Formula, Symmetry, Theory, Remark, Effective mass of electrons [m_e]
In₂B₃N₅, I4̄m2, PBEsol, -, 0.18
SrLa₂S₂H₄, I4/mmm, PBEsol, doubtful: two programs disagree under PBEsol, 0.99
Zn7S3SeTe3, R3m, HSE06, -, 0.16
Na₂SrSnBr₆, R3, r²SCAN, -, 1.26